Computed values

- TaAu₃Zn₂ (P4/mmm): r²SCAN quadrupole coupling size (Zn) 1.68 MHz, highest NQR line (Zn) 0.505 MHz
- Sc₄COS₂ (P2/m): r²SCAN elastic constant (C44) 105 GPa, elastic constant (C55) 103 GPa, elastic constant (C66) 89.3 GPa, elastic constant (C15) -14.1 GPa, elastic constant (C25) 11.0 GPa, elastic constant (C35) -0.4 GPa